First-principles data

r2SCAN gives an O atom (neighbours In at 2.16 Å (which has 4 O), In at 2.31 Å (6 O), In at 2.33 Å (5 O), In at 2.59 Å (5 O), In at 2.62 Å (5 O); 2.99 Å from the defect) at an O vacancy (charge +1; the missing O was bonded to 3 In; nearest metals In at 2.2 Å, In at 2.3 Å, In at 2.8 Å, Zn at 3.6 Å and In at 3.7 Å) in a-InGaZnO (In:Ga:Zn = 10:1:1) (remark: a learned potential made the glass; it may ionize in a larger cell; this form is never the stable one in HSE06) a net s spin on the atom (in its PAW sphere) of 0.009 electrons and a net p spin on the atom (in its PAW sphere) of 0.078 electrons.